Relaxed structures from a DFT study of a neutral Be atom on Ga's site in clean GaN(11-20)

They can include metastable forms and reference structures, such as a clean host or a free molecule. Learned potentials proposed many of the starting structures, and made any amorphous part.

A slab (BeGa63H16N64, net moment 1 μB), relaxed in r2SCAN+rVV10 with the first 32 atoms held:
144
Lattice="11.0051 0 0 0 10.3482 0 0 0 25" pbc="T T F"
H 1.093 2.071 6
H 6.595 2.071 6
H 4.41 4.658 6
H 9.912 4.658 6
H 1.093 7.245 6
H 6.595 7.245 6
H 4.41 9.832 6
H 9.912 9.832 6
H 4.145 2.281 6.458
H 9.648 2.281 6.458
H 1.357 4.868 6.458
H 6.86 4.868 6.458
H 4.145 7.455 6.458
H 9.648 7.455 6.458
H 1.357 10.042 6.458
H 6.86 10.042 6.458
Ga 3.668 0 7.284
Ga 9.171 0 7.284
N 3.668 1.949 7.284
N 9.171 1.949 7.284
Ga 1.834 2.587 7.284
Ga 7.337 2.587 7.284
N 1.834 4.536 7.284
N 7.337 4.536 7.284
Ga 3.668 5.174 7.284
Ga 9.171 5.174 7.284
N 3.668 7.123 7.284
N 9.171 7.123 7.284
Ga 1.834 7.761 7.284
Ga 7.337 7.761 7.284
N 1.834 9.71 7.284
N 7.337 9.71 7.284
Ga 0.894 0.03 8.866
Ga 6.397 0.03 8.866
N 0.937 1.975 8.892
N 6.44 1.975 8.893
Ga 4.609 2.616 8.866
Ga 10.111 2.617 8.866
N 4.566 4.561 8.889
N 10.068 4.561 8.892
Ga 0.893 5.203 8.865
Ga 6.397 5.203 8.866
N 0.936 7.148 8.89
N 6.439 7.148 8.891
Ga 4.609 7.791 8.863
Ga 10.111 7.791 8.865
N 4.566 9.736 8.892
N 10.068 9.736 8.892
N 3.677 7.151 10.446
Ga 3.66 0.028 10.473
Ga 9.163 0.028 10.474
N 3.678 1.977 10.453
N 9.181 1.977 10.454
Ga 1.843 2.615 10.474
Ga 7.346 2.615 10.475
N 1.824 4.564 10.451
N 7.327 4.564 10.453
Ga 3.66 5.201 10.469
Ga 9.162 5.2 10.475
N 9.18 7.151 10.451
Ga 1.842 7.789 10.47
Ga 7.346 7.788 10.469
N 1.825 9.738 10.452
N 7.328 9.738 10.453
Ga 0.914 0.028 12.048
Ga 6.417 0.028 12.048
Ga 4.591 2.613 12.049
N 4.581 4.562 12.049
Ga 0.911 5.199 12.047
Ga 4.589 7.788 12.037
Ga 10.092 7.787 12.045
N 0.923 1.976 12.059
N 6.426 1.976 12.06
Ga 10.093 2.614 12.05
N 10.082 4.563 12.06
Ga 6.416 5.196 12.052
N 0.92 7.149 12.053
N 6.423 7.148 12.052
N 4.582 9.737 12.059
N 10.084 9.737 12.059
N 3.671 1.973 13.64
N 9.177 1.975 13.642
N 1.829 4.562 13.636
N 7.336 4.561 13.641
Ga 3.667 5.195 13.64
N 3.667 7.148 13.621
N 9.173 7.148 13.637
Ga 1.834 7.785 13.641
Ga 7.341 7.786 13.633
N 1.833 9.736 13.64
N 7.337 9.735 13.64
Ga 3.668 0.027 13.651
Ga 9.174 0.027 13.652
Ga 1.836 2.612 13.652
Ga 7.34 2.613 13.655
Ga 9.171 5.194 13.658
Ga 0.915 0.034 15.219
Ga 6.416 0.035 15.217
N 0.933 1.983 15.245
N 6.436 1.98 15.246
Ga 4.594 2.612 15.221
Ga 10.096 2.62 15.223
N 4.573 4.559 15.211
Ga 0.913 5.195 15.223
Ga 6.415 5.176 15.24
N 6.42 7.142 15.216
N 0.929 7.15 15.229
Ga 4.587 7.794 15.188
Ga 10.101 7.788 15.21
N 4.578 9.743 15.244
N 10.081 9.74 15.243
N 10.073 4.57 15.252
N 9.169 1.973 16.837
N 1.858 4.555 16.832
N 3.656 7.137 16.786
N 9.182 7.139 16.83
Ga 7.38 7.776 16.793
N 1.841 9.732 16.836
N 7.341 9.709 16.834
Ga 3.66 0.025 16.887
Ga 9.155 0.029 16.876
N 3.689 1.969 16.855
Ga 1.868 2.609 16.882
Ga 7.353 2.641 16.89
N 7.291 4.581 16.877
Ga 3.693 5.185 16.87
Ga 9.113 5.185 16.895
Ga 1.845 7.786 16.855
Be 6.226 5.215 18.015
N 6.319 6.901 18.148
Ga 6.236 0.139 18.202
Ga 0.738 0.15 18.211
Ga 10.272 2.738 18.211
Ga 4.823 2.802 18.198
Ga 0.744 5.318 18.193
Ga 4.714 7.866 18.171
Ga 10.287 7.91 18.197
N 4.76 4.616 18.311
N 6.444 1.93 18.421
N 0.934 1.958 18.424
N 10.083 4.548 18.421
N 0.945 7.129 18.411
N 4.59 9.666 18.432
N 10.076 9.715 18.422

A slab (BeGa63H16N64, net moment 1 μB), relaxed in r2SCAN+rVV10 with the first 32 atoms held:
144
Lattice="11.0051 0 0 0 10.3482 0 0 0 25" pbc="T T F"
H 1.093 2.071 6
H 6.595 2.071 6
H 4.41 4.658 6
H 9.912 4.658 6
H 1.093 7.245 6
H 6.595 7.245 6
H 4.41 9.832 6
H 9.912 9.832 6
H 4.145 2.281 6.458
H 9.648 2.281 6.458
H 1.357 4.868 6.458
H 6.86 4.868 6.458
H 4.145 7.455 6.458
H 9.648 7.455 6.458
H 1.357 10.042 6.458
H 6.86 10.042 6.458
Ga 3.668 0 7.284
Ga 9.171 0 7.284
N 3.668 1.949 7.284
N 9.171 1.949 7.284
Ga 1.834 2.587 7.284
Ga 7.337 2.587 7.284
N 1.834 4.536 7.284
N 7.337 4.536 7.284
Ga 3.668 5.174 7.284
Ga 9.171 5.174 7.284
N 3.668 7.123 7.284
N 9.171 7.123 7.284
Ga 1.834 7.761 7.284
Ga 7.337 7.761 7.284
N 1.834 9.71 7.284
N 7.337 9.71 7.284
Ga 0.894 0.03 8.865
Ga 6.397 0.03 8.865
N 0.937 1.975 8.892
N 6.44 1.975 8.897
Ga 4.609 2.617 8.865
Ga 10.111 2.617 8.865
N 4.566 4.561 8.891
N 10.069 4.561 8.89
Ga 0.894 5.204 8.865
Ga 6.396 5.203 8.866
N 0.937 7.149 8.891
N 6.439 7.148 8.891
Ga 4.609 7.79 8.865
Ga 10.112 7.791 8.864
N 4.566 9.736 8.891
N 10.069 9.736 8.89
N 9.18 7.15 10.448
Ga 3.66 0.027 10.472
Ga 9.163 0.028 10.47
N 3.679 1.977 10.452
N 9.18 1.977 10.451
Ga 1.843 2.615 10.473
Ga 7.345 2.614 10.483
N 1.826 4.564 10.45
N 7.327 4.563 10.451
Ga 3.66 5.201 10.472
Ga 9.162 5.201 10.47
N 3.677 7.151 10.45
Ga 1.843 7.789 10.472
Ga 7.345 7.788 10.471
N 1.826 9.738 10.451
N 7.328 9.739 10.451
Ga 0.914 0.028 12.046
Ga 6.416 0.026 12.047
Ga 4.59 2.614 12.047
Ga 10.091 2.614 12.046
Ga 0.914 5.2 12.046
Ga 6.416 5.198 12.047
Ga 4.59 7.786 12.045
Ga 10.092 7.787 12.043
N 0.923 1.976 12.057
N 6.424 1.975 12.078
N 4.581 4.562 12.057
N 10.085 4.563 12.052
N 0.922 7.15 12.055
N 6.423 7.148 12.053
N 4.581 9.736 12.057
N 10.086 9.735 12.051
Ga 3.669 0.023 13.648
Ga 9.172 0.023 13.641
N 3.671 1.974 13.637
N 9.171 1.97 13.628
N 1.834 4.563 13.636
N 7.337 4.556 13.63
Ga 3.668 5.199 13.649
Ga 9.171 5.198 13.643
N 3.67 7.15 13.636
N 9.171 7.15 13.63
Ga 1.835 7.787 13.647
Ga 7.334 7.78 13.646
N 1.834 9.738 13.637
N 7.334 9.734 13.635
Ga 1.831 2.613 13.652
Ga 7.342 2.61 13.683
Ga 0.908 0.032 15.212
Ga 6.422 0.057 15.204
N 0.912 1.982 15.234
Ga 4.615 2.613 15.2
Ga 10.061 2.613 15.222
N 4.569 4.564 15.24
N 10.083 4.565 15.223
Ga 0.907 5.204 15.212
Ga 6.427 5.161 15.225
N 6.426 7.126 15.225
N 0.927 7.156 15.235
Ga 4.599 7.785 15.209
Ga 10.091 7.789 15.21
N 4.583 9.741 15.24
N 10.078 9.744 15.232
N 6.456 2.001 15.318
Ga 9.137 0.079 16.841
N 3.649 1.963 16.808
N 9.05 2.015 16.795
Be 7.418 2.655 16.754
N 7.346 4.436 16.802
N 1.83 4.563 16.835
N 9.168 7.116 16.81
N 3.664 7.152 16.832
Ga 7.362 7.755 16.838
N 1.832 9.732 16.837
N 7.356 9.69 16.787
Ga 3.648 0.016 16.864
Ga 1.821 2.616 16.867
Ga 3.644 5.208 16.868
Ga 9.128 5.158 16.852
Ga 1.838 7.784 16.874
N 6.448 1.958 18.045
Ga 6.274 0.085 18.125
Ga 4.762 2.786 18.089
Ga 6.289 5.284 18.141
Ga 0.706 0.154 18.194
Ga 10.194 2.73 18.15
Ga 0.707 5.321 18.203
Ga 4.785 7.89 18.197
Ga 10.244 7.913 18.183
N 0.871 1.966 18.39
N 10.052 4.541 18.414
N 4.591 4.563 18.425
N 0.907 7.135 18.413
N 6.446 7.1 18.391
N 4.605 9.719 18.415
N 10.041 9.727 18.392

A slab (BeGa63H16N64, net moment 1 μB), relaxed in r2SCAN+rVV10 with the first 32 atoms held:
144
Lattice="11.0051 0 0 0 10.3482 0 0 0 25" pbc="T T F"
H 1.093 2.071 6
H 6.595 2.071 6
H 4.41 4.658 6
H 9.912 4.658 6
H 1.093 7.245 6
H 6.595 7.245 6
H 4.41 9.832 6
H 9.912 9.832 6
H 4.145 2.281 6.458
H 9.648 2.281 6.458
H 1.357 4.868 6.458
H 6.86 4.868 6.458
H 4.145 7.455 6.458
H 9.648 7.455 6.458
H 1.357 10.042 6.458
H 6.86 10.042 6.458
Ga 3.668 0 7.284
Ga 9.171 0 7.284
N 3.668 1.949 7.284
N 9.171 1.949 7.284
Ga 1.834 2.587 7.284
Ga 7.337 2.587 7.284
N 1.834 4.536 7.284
N 7.337 4.536 7.284
Ga 3.668 5.174 7.284
Ga 9.171 5.174 7.284
N 3.668 7.123 7.284
N 9.171 7.123 7.284
Ga 1.834 7.761 7.284
Ga 7.337 7.761 7.284
N 1.834 9.71 7.284
N 7.337 9.71 7.284
Ga 0.894 0.029 8.864
Ga 6.397 0.03 8.866
N 0.936 1.974 8.89
N 6.44 1.975 8.893
Ga 4.61 2.617 8.865
Ga 10.111 2.617 8.865
N 4.566 4.561 8.891
N 10.067 4.561 8.893
Ga 0.893 5.203 8.866
Ga 6.398 5.202 8.876
N 0.936 7.147 8.889
N 6.44 7.147 8.89
Ga 4.611 7.789 8.864
Ga 10.111 7.79 8.865
N 4.567 9.734 8.889
N 10.07 9.734 8.889
N 3.677 1.974 10.448
N 9.181 1.975 10.449
N 3.676 7.149 10.446
N 9.181 7.149 10.448
N 1.826 9.736 10.448
N 7.33 9.736 10.448
Ga 3.661 0.025 10.471
Ga 9.164 0.026 10.47
Ga 1.842 2.615 10.471
Ga 7.346 2.616 10.478
N 1.822 4.563 10.451
N 7.326 4.564 10.466
Ga 3.661 5.2 10.475
Ga 9.161 5.199 10.479
Ga 1.843 7.786 10.47
Ga 7.346 7.785 10.475
Ga 0.915 0.025 12.044
Ga 6.422 0.022 12.049
Ga 4.595 2.609 12.042
Ga 10.089 2.614 12.047
N 4.584 4.554 12.046
N 6.422 7.143 12.047
Ga 4.594 7.783 12.04
Ga 10.09 7.782 12.045
N 0.922 1.974 12.055
N 6.429 1.974 12.061
N 10.077 4.561 12.066
Ga 0.914 5.196 12.054
Ga 6.42 5.192 12.093
N 0.922 7.146 12.052
N 4.586 9.734 12.05
N 10.086 9.733 12.051
Ga 3.678 0.017 13.647
Ga 9.161 0.018 13.639
N 3.681 1.971 13.637
N 9.16 1.971 13.628
Ga 1.847 2.609 13.642
N 1.86 4.557 13.63
N 3.673 7.139 13.621
N 9.175 7.139 13.626
Ga 1.846 7.778 13.639
N 1.841 9.73 13.628
N 7.338 9.702 13.627
Ga 7.326 2.657 13.66
N 7.28 4.595 13.718
Ga 3.717 5.187 13.665
Ga 9.12 5.187 13.661
Ga 7.323 7.734 13.665
Ga 0.916 0.018 15.202
Ga 6.415 0.005 15.193
N 6.429 1.943 15.217
N 0.931 1.968 15.223
Ga 10.097 2.605 15.196
Ga 4.625 2.654 15.198
N 4.697 4.596 15.218
N 10.092 4.552 15.213
Ga 0.918 5.192 15.194
Be 6.415 5.188 15.183
N 6.43 7.023 15.215
N 0.933 7.145 15.223
Ga 4.633 7.73 15.194
Ga 10.099 7.778 15.195
N 4.586 9.702 15.224
N 10.084 9.732 15.221
N 7.302 4.569 16.677
Ga 3.665 0.003 16.845
Ga 9.153 0.007 16.849
N 3.677 1.957 16.805
N 9.162 1.955 16.806
Ga 7.347 2.633 16.815
N 1.854 4.545 16.804
Ga 3.688 5.173 16.808
Ga 9.12 5.178 16.815
N 3.672 7.127 16.812
N 9.176 7.128 16.804
Ga 7.344 7.727 16.8
N 1.843 9.719 16.819
N 7.342 9.693 16.8
Ga 1.857 2.599 16.852
Ga 1.857 7.769 16.855
Ga 6.252 5.282 18.079
Ga 0.737 0.135 18.189
Ga 6.258 0.124 18.17
Ga 4.771 2.706 18.186
Ga 10.261 2.723 18.178
Ga 0.731 5.305 18.166
Ga 4.778 7.882 18.177
Ga 10.264 7.889 18.182
N 0.925 1.947 18.396
N 6.444 1.94 18.374
N 4.586 4.524 18.379
N 10.063 4.534 18.367
N 0.927 7.115 18.397
N 6.44 7.095 18.375
N 4.589 9.698 18.399
N 10.076 9.702 18.397

A slab (BeGa63H16N64, net moment 0.9 μB), relaxed in r2SCAN+rVV10 with the first 32 atoms held:
144
Lattice="11.0051 0 0 0 10.3482 0 0 0 25" pbc="T T F"
H 1.093 2.071 6
H 6.595 2.071 6
H 4.41 4.658 6
H 9.912 4.658 6
H 1.093 7.245 6
H 6.595 7.245 6
H 4.41 9.832 6
H 9.912 9.832 6
H 4.145 2.281 6.458
H 9.648 2.281 6.458
H 1.357 4.868 6.458
H 6.86 4.868 6.458
H 4.145 7.455 6.458
H 9.648 7.455 6.458
H 1.357 10.042 6.458
H 6.86 10.042 6.458
Ga 3.668 0 7.284
Ga 9.171 0 7.284
N 3.668 1.949 7.284
N 9.171 1.949 7.284
Ga 1.834 2.587 7.284
Ga 7.337 2.587 7.284
N 1.834 4.536 7.284
N 7.337 4.536 7.284
Ga 3.668 5.174 7.284
Ga 9.171 5.174 7.284
N 3.668 7.123 7.284
N 9.171 7.123 7.284
Ga 1.834 7.761 7.284
Ga 7.337 7.761 7.284
N 1.834 9.71 7.284
N 7.337 9.71 7.284
Ga 0.895 0.031 8.864
Ga 6.398 0.033 8.869
N 0.939 1.975 8.892
N 6.443 1.976 8.903
Ga 4.611 2.614 8.869
Ga 10.108 2.616 8.869
N 4.566 4.56 8.888
N 10.07 4.561 8.888
Ga 0.894 5.202 8.864
Ga 6.398 5.199 8.869
N 0.936 7.147 8.889
N 6.439 7.147 8.889
Ga 4.61 7.791 8.863
Ga 10.11 7.79 8.864
N 4.566 9.735 8.889
N 10.07 9.734 8.889
N 9.178 1.969 10.443
N 1.827 4.561 10.447
N 7.33 4.557 10.443
N 3.677 7.148 10.446
N 9.177 7.149 10.445
N 1.826 9.738 10.448
Ga 3.665 0.029 10.472
Ga 9.159 0.025 10.469
N 3.684 1.977 10.459
Ga 1.842 2.612 10.479
Ga 7.339 2.606 10.521
Ga 3.664 5.197 10.471
Ga 9.159 5.197 10.468
Ga 1.843 7.788 10.469
Ga 7.34 7.785 10.475
N 7.324 9.737 10.454
Ga 0.903 0.027 12.038
N 4.582 4.554 12.046
N 10.083 4.555 12.044
Ga 0.904 5.195 12.037
N 0.916 7.146 12.047
N 6.424 7.118 12.048
Ga 4.602 7.782 12.036
Ga 10.083 7.783 12.045
N 4.595 9.733 12.046
Ga 6.429 0.07 12.057
N 0.897 1.974 12.051
N 6.474 2.006 12.139
Ga 4.636 2.604 12.056
Ga 10.043 2.604 12.066
Ga 6.435 5.151 12.067
N 10.076 9.734 12.055
Ga 3.67 0.019 13.629
Ga 9.139 0.069 13.631
N 3.66 1.965 13.615
N 9.053 2.006 13.619
Ga 1.83 2.606 13.63
Be 7.339 2.611 13.631
N 7.337 4.434 13.617
N 1.832 4.557 13.621
Ga 9.129 5.147 13.631
Ga 3.669 5.19 13.63
N 3.669 7.143 13.621
N 9.164 7.115 13.621
Ga 1.835 7.78 13.632
Ga 7.338 7.769 13.629
N 1.834 9.729 13.621
N 7.337 9.704 13.616
N 6.487 2.01 15.103
Ga 0.901 0.023 15.189
Ga 6.43 0.069 15.161
N 0.902 1.973 15.208
Ga 4.643 2.6 15.156
Ga 10.045 2.6 15.159
N 4.577 4.555 15.214
N 10.076 4.555 15.219
Ga 6.433 5.146 15.156
Ga 0.901 5.191 15.191
N 0.921 7.146 15.218
N 6.431 7.117 15.21
Ga 4.605 7.779 15.19
Ga 10.085 7.779 15.184
N 4.591 9.735 15.213
N 10.07 9.734 15.206
Ga 3.658 0.014 16.835
Ga 9.155 0.011 16.842
N 3.675 1.961 16.779
N 9.17 1.955 16.803
Ga 1.851 2.598 16.826
Ga 7.349 2.591 16.769
N 1.835 4.547 16.804
N 7.34 4.543 16.801
Ga 3.656 5.183 16.837
Ga 9.154 5.183 16.845
N 3.668 7.134 16.804
N 9.168 7.133 16.807
Ga 1.849 7.773 16.845
Ga 7.348 7.769 16.83
N 1.837 9.722 16.803
N 7.337 9.72 16.788
Ga 0.739 0.137 18.179
Ga 6.242 0.131 18.16
Ga 4.767 2.723 18.155
Ga 10.267 2.722 18.167
Ga 0.739 5.306 18.181
Ga 6.241 5.302 18.167
Ga 4.765 7.895 18.18
Ga 10.268 7.895 18.181
N 6.435 1.946 18.34
N 0.933 1.949 18.381
N 4.571 4.533 18.391
N 10.076 4.533 18.396
N 0.93 7.118 18.395
N 6.432 7.116 18.386
N 4.574 9.707 18.39
N 10.078 9.706 18.392

A slab (BeGa63H16N64, net moment 0.9 μB), relaxed in r2SCAN+rVV10 with the first 32 atoms held:
144
Lattice="11.0051 0 0 0 10.3482 0 0 0 25" pbc="T T F"
H 1.093 2.071 6
H 6.595 2.071 6
H 4.41 4.658 6
H 9.912 4.658 6
H 1.093 7.245 6
H 6.595 7.245 6
H 4.41 9.832 6
H 9.912 9.832 6
H 4.145 2.281 6.458
H 9.648 2.281 6.458
H 1.357 4.868 6.458
H 6.86 4.868 6.458
H 4.145 7.455 6.458
H 9.648 7.455 6.458
H 1.357 10.042 6.458
H 6.86 10.042 6.458
Ga 3.668 0 7.284
Ga 9.171 0 7.284
N 3.668 1.949 7.284
N 9.171 1.949 7.284
Ga 1.834 2.587 7.284
Ga 7.337 2.587 7.284
N 1.834 4.536 7.284
N 7.337 4.536 7.284
Ga 3.668 5.174 7.284
Ga 9.171 5.174 7.284
N 3.668 7.123 7.284
N 9.171 7.123 7.284
Ga 1.834 7.761 7.284
Ga 7.337 7.761 7.284
N 1.834 9.71 7.284
N 7.337 9.71 7.284
Ga 0.895 0.03 8.863
Ga 6.403 0.027 8.87
N 0.936 1.975 8.891
N 6.445 1.975 8.895
Ga 4.615 2.616 8.861
Ga 10.106 2.62 8.866
N 4.57 4.556 8.88
N 10.061 4.563 8.899
Ga 0.896 5.202 8.871
Ga 6.407 5.194 8.906
N 0.936 7.147 8.889
N 6.44 7.143 8.882
Ga 4.615 7.787 8.86
Ga 10.108 7.787 8.865
N 4.57 9.734 8.886
N 10.071 9.734 8.889
N 9.167 1.975 10.443
N 1.853 4.563 10.446
N 3.681 7.144 10.439
N 9.181 7.143 10.443
N 1.834 9.735 10.442
N 7.329 9.706 10.444
Ga 3.673 0.023 10.471
Ga 9.151 0.024 10.463
N 3.688 1.975 10.451
Ga 1.856 2.616 10.465
Ga 7.332 2.662 10.484
N 7.277 4.597 10.533
Ga 3.716 5.193 10.49
Ga 9.116 5.193 10.484
Ga 7.327 7.738 10.492
Ga 1.855 7.784 10.463
Ga 0.916 0.022 12.031
Ga 6.42 0.011 12.029
N 6.426 1.945 12.039
N 0.924 1.97 12.042
Ga 10.092 2.609 12.029
Ga 4.625 2.659 12.029
N 4.703 4.595 12.039
N 10.097 4.554 12.038
Ga 0.922 5.196 12.029
Be 6.426 5.203 12.033
N 6.427 7.021 12.039
N 0.925 7.146 12.042
Ga 4.634 7.736 12.029
Ga 10.093 7.781 12.029
N 4.593 9.703 12.042
N 10.088 9.732 12.041
N 7.287 4.592 13.511
Ga 3.681 0.017 13.617
Ga 9.161 0.017 13.625
N 3.681 1.97 13.606
N 9.162 1.97 13.614
Ga 1.849 2.609 13.623
Ga 7.327 2.654 13.598
N 1.86 4.558 13.609
Ga 3.72 5.186 13.593
Ga 9.126 5.186 13.599
N 3.675 7.139 13.618
N 9.176 7.139 13.615
Ga 7.322 7.734 13.59
Ga 1.848 7.778 13.626
N 1.842 9.73 13.618
N 7.338 9.702 13.611
Ga 6.421 5.188 15.124
Ga 0.916 0.022 15.189
Ga 6.423 0.018 15.176
N 0.93 1.974 15.21
N 6.437 1.973 15.197
Ga 4.598 2.606 15.185
Ga 10.094 2.611 15.18
N 4.58 4.555 15.212
N 10.076 4.562 15.191
Ga 0.916 5.194 15.174
N 0.931 7.147 15.213
N 6.432 7.142 15.21
Ga 4.598 7.779 15.186
Ga 10.095 7.779 15.182
N 4.581 9.734 15.214
N 10.083 9.734 15.211
Ga 3.658 0.012 16.844
Ga 9.16 0.013 16.842
N 3.67 1.959 16.804
N 9.174 1.96 16.799
Ga 1.852 2.602 16.843
Ga 7.356 2.602 16.826
N 1.836 4.549 16.798
N 7.341 4.548 16.769
Ga 3.657 5.187 16.832
Ga 9.157 5.187 16.825
N 3.671 7.136 16.805
N 9.175 7.135 16.801
Ga 1.853 7.774 16.845
Ga 7.356 7.772 16.83
N 1.839 9.722 16.807
N 7.343 9.721 16.798
Ga 6.247 5.308 18.147
Ga 0.74 0.138 18.182
Ga 6.246 0.136 18.173
Ga 4.771 2.725 18.175
Ga 10.268 2.725 18.175
Ga 0.737 5.312 18.172
Ga 4.774 7.894 18.178
Ga 10.269 7.897 18.178
N 0.931 1.949 18.392
N 6.439 1.949 18.38
N 4.58 4.536 18.382
N 10.074 4.536 18.38
N 0.932 7.121 18.394
N 6.442 7.117 18.383
N 4.581 9.706 18.393
N 10.078 9.708 18.393
